DFT results

When CaSe8Sr3Y3 [No. 166] is calculated with r2SCAN+rVV10, the cell volume per atom is 28.1 A^3/atom. We ran r2SCAN meta-GGA on RhIn4 [P4/mmm] and found that its cell volume per atom is 24.2 A^3/atom. When Cu2LiSe4Ta [No. 111] is calculated with r2SCAN+rVV10, the cell volume per atom is 24.1 A^3/atom. When ScFe6Sn6 [P6/mmm] is calculated with r2SCAN meta-GGA, the cell volume per atom is 17.1 A^3/atom. We ran r2SCAN meta-GGA on Ir3MnNp2 [No. 166] and found that its cell volume per atom is 18.0 A^3/atom. We ran r2SCAN+U on Cs3CuHg2F9 [C2/m] and found that its cell volume per atom is 17.7 A^3/atom. We ran r2SCAN meta-GGA on La2GaGe [Amm2] and found that its cell volume per atom is 27.6 A^3/atom. We ran r2SCAN meta-GGA on Ga3Hf3Zr2 [No. 193] and found that its cell volume per atom is 19.9 A^3/atom. When AsBa3ClO [No. 11] is calculated with r2SCAN+rVV10, the cell volume per atom is 31.6 A^3/atom. When CaCrN4Zr2 [No. 63] is calculated with r2SCAN meta-GGA, the cell volume per atom is 12.6 A^3/atom. We ran r2SCAN meta-GGA on CaMn4Si4Y3 [No. 99] and found that its cell volume per atom is 19.6 A^3/atom. When As4S3Sc8 [No. 12] is calculated with r2SCAN meta-GGA, the cell volume per atom is 20.1 A^3/atom.